Simulation summary

compound & space group & method & result \\
\hline
orthorhombic NdNiSn & No. 62 & DFT-r2SCAN & shortest Ni–Sn distance 2.64 Å; shortest Nd–Ni distance 3.04 Å \\
orthorhombic CuGa$_{5}$Mo$_{2}$ & No. 65 & DFT-r2SCAN & Ga–Ga nearest-neighbor distance 2.58 Å; shortest Mo–Cu distance 2.63 Å; shortest Mo–Ga distance 2.63 Å \\